Calculated properties

Calculations on SbAsSSeI2 (Pm) (1 + 1 superlattice) with PBE+D3(BJ) yield a mean interatomic distance between antimony and its 3 nearest neighbouring atoms of 2.680 angstrom and a mean interatomic distance between arsenic and its 3 nearest neighbouring atoms of 2.533 angstrom.